- Cr5RbS8 in C2/m, ε_biax = +1% in the (001) plane: PBEsol+DMFT largest paramagnetic-state d-shell local moment at long times 3.080 μB, maximum short-time (τ = 0) d-shell moment 3.298 μB
- Fe2HfYCGe2 in Cm: PBEsol+DMFT largest paramagnetic-state d-shell local moment at long times 0.234 μB, maximum short-time (τ = 0) d-shell moment 1.739 μB, quasiparticle mass renormalisation 1.237
- Co4Fe3Ge2 in P-3m1: PBEsol+DMFT largest paramagnetic-state d-shell local moment at long times 2.508 μB, maximum short-time (τ = 0) d-shell moment 2.713 μB
- MnGaAl3 in Imma, +1.5% biaxial strain in the (001) plane, other dimensions held: PBEsol+DMFT largest paramagnetic-state d-shell local moment at long times 0.608 μB, maximum short-time (τ = 0) d-shell moment 2.011 μB, quasiparticle mass renormalisation 1.529
- NiB in Cmcm: PBEsol+DMFT largest paramagnetic-state d-shell local moment at long times 0.025 μB, maximum short-time (τ = 0) d-shell moment 1.054 μB, quasiparticle mass renormalisation 1.165
- CuIr6Fe in P4/mmm: PBEsol+DMFT largest paramagnetic-state d-shell local moment at long times 1.049 μB, maximum short-time (τ = 0) d-shell moment 2.107 μB, quasiparticle mass renormalisation 1.254
- AlMoV2 in P42/mmc: PBEsol+DMFT largest paramagnetic-state d-shell local moment at long times 0.406 μB, maximum short-time (τ = 0) d-shell moment 1.927 μB, quasiparticle mass renormalisation 1.335
- Mo3InO9 in P6mm, +3.6% uniaxial strain along [0001], other dimensions held: PBEsol+DMFT largest paramagnetic-state d-shell local moment at long times 0.292 μB, maximum short-time (τ = 0) d-shell moment 1.576 μB, quasiparticle mass renormalisation 1.388
- CrIr3 in P63/mmc, +1.5% uniaxial strain along [0001]: PBEsol+DMFT largest paramagnetic-state d-shell local moment at long times 0.449 μB, maximum short-time (τ = 0) d-shell moment 2.080 μB, quasiparticle mass renormalisation 1.243
- InCoMn2N in P4/mmm, +2% biaxial strain in (001), no Poisson relaxation: PBEsol+DMFT largest paramagnetic-state d-shell local moment at long times 2.534 μB, maximum short-time (τ = 0) d-shell moment 2.982 μB
- SnHfFeLiO6 in R3, with the lattice vectors of LiFeHfTiO6: PBEsol+DMFT largest paramagnetic-state d-shell local moment at long times 4.693 μB, maximum short-time (τ = 0) d-shell moment 4.721 μB
- NbCr2Se5S in Cm, +1% uniaxial strain along [010]: PBEsol+DMFT largest paramagnetic-state d-shell local moment at long times 2.799 μB, maximum short-time (τ = 0) d-shell moment 3.129 μB
- Cu5Cr in Cmmm, with the lattice vectors of CrPt5: PBEsol+DMFT largest paramagnetic-state d-shell local moment at long times 4.433 μB, maximum short-time (τ = 0) d-shell moment 4.502 μB
- SnNi7 in P-6m2: PBEsol+DMFT largest paramagnetic-state d-shell local moment at long times 0.324 μB, maximum short-time (τ = 0) d-shell moment 1.045 μB, quasiparticle mass renormalisation 2.042
- CoFeZr in Imma: PBEsol+DMFT largest paramagnetic-state d-shell local moment at long times 1.074 μB, maximum short-time (τ = 0) d-shell moment 2.069 μB, quasiparticle mass renormalisation 2.100
- Al3NiPt2 in R3m: PBEsol+DMFT largest paramagnetic-state d-shell local moment at long times 0.150 μB, maximum short-time (τ = 0) d-shell moment 1.032 μB, quasiparticle mass renormalisation 1.291
- MnGa4 in Im-3m: PBEsol+DMFT (remark: not the ground state) largest paramagnetic-state d-shell local moment at long times 0.629 μB, maximum short-time (τ = 0) d-shell moment 1.978 μB, quasiparticle mass renormalisation 1.652
- Mn2C in Pnnm: PBEsol+DMFT largest paramagnetic-state d-shell local moment at long times 1.949 μB, maximum short-time (τ = 0) d-shell moment 2.661 μB
- Co4Cu3Si in I4/mmm: PBEsol+DMFT largest paramagnetic-state d-shell local moment at long times 0.536 μB, maximum short-time (τ = 0) d-shell moment 1.466 μB, quasiparticle mass renormalisation 1.864
- PtFeSi in P63/mmc, with the lattice vectors of FeNiSi: PBEsol+DMFT largest paramagnetic-state d-shell local moment at long times 0.644 μB, maximum short-time (τ = 0) d-shell moment 1.751 μB, quasiparticle mass renormalisation 1.709
- CrV2N in P63/mmc, with the lattice vectors of Ti2CrN: PBEsol+DMFT largest paramagnetic-state d-shell local moment at long times 4.238 μB, maximum short-time (τ = 0) d-shell moment 4.357 μB
- RuP4 in C2221: PBEsol+DMFT largest paramagnetic-state d-shell local moment at long times 0.041 μB, maximum short-time (τ = 0) d-shell moment 1.347 μB
- Ni3O in P6322, with the lattice vectors of Ni3N: PBEsol+DMFT largest paramagnetic-state d-shell local moment at long times 0.349 μB, maximum short-time (τ = 0) d-shell moment 1.074 μB, quasiparticle mass renormalisation 2.245
- Ca4FeNi2C5 in C2/m, -3% biaxial strain in the (001) plane: PBEsol+DMFT (remark: not the ground state) largest paramagnetic-state d-shell local moment at long times 1.393 μB, maximum short-time (τ = 0) d-shell moment 2.032 μB, quasiparticle mass renormalisation 2.591